Compound; Symmetry; Case; Functional; Calculated band gap [eV]; measured
V₃Si₂; P4/mbm; -; HSE06; 0.0; -
CuAsSe; Pnma; on the lattice of CuAsTe; PBEsol; 0.0; -
BaSr₄Te₅; C2/m; -; HSE06; 2.3; -
MgBeSn₂P₂As₂; P1; -; DD-r²SCANH; 1.6; -
Bi₃S₃O₂; I4/mmm; +3% uniaxial strain along [100]; HSE06+D3(BJ); 0.4; -
Ba2SrCaCu; P4/mmm; on the lattice of Ba2SrCaAg; r²SCAN+SOC; 0.0; -
beryllium oxide (BeO); P6₃/m; at 6 GPa; mBJ; 9.4; "BeO (P63mc) at ambient pressure: band gap = 10.59 eV (ground-state structure, not zinc-blende; at Γ)"
L12 TiPt3; Pm-3m; +2% uniaxial strain along [111]; optB86b-vdW; 0.0; -
InCu₂Bi; Pm; at 8 GPa; AM05; 0.0; -
Na₂YBiTeSe₃; Pm; -; HSE06; 2.3; -
CaBiS2Br; C2/m; -; r2SCAN; 2.3; -
Sn₂Ge₂SSe₃; R3m; -0.75% uniaxial strain along [11-20]; PBEsol; 0.2; -
TiCoGe; P-62m; -3.6% uniaxial strain along [11-20]; optB88-vdW; 0.0; -
Ni2Pd7; Fmmm; -; r²SCAN+rVV10; 0.0; -
lithium tetraiodoaluminate (LiAlI₄); I-4; -; HSE06; 4.7; -
K₅CuO₂Te; P4/mmm; -; mTASK; 3.4; -